DFT results

Calculations on the calcium-copper pair (Ca_Hf–Cu_i) in monoclinic hafnia (charge 0, spin 1/2, about C1 symmetry, nucleus: Cu with 4 O at 1.90 to 1.94 Å, 1 Ca at 2.52 Å and 1 Hf at 2.58 Å, part of the defect and with the most spin) with DD-PBE0 on HSE06 geometries (remark: transition-metal guests' couplings missed their lab check; the orbital term is left out, and may be large) yield a dipolar ⁶³Cu hyperfine coupling A_dip (A∥ = A_iso + 2A_dip) of -256 MHz.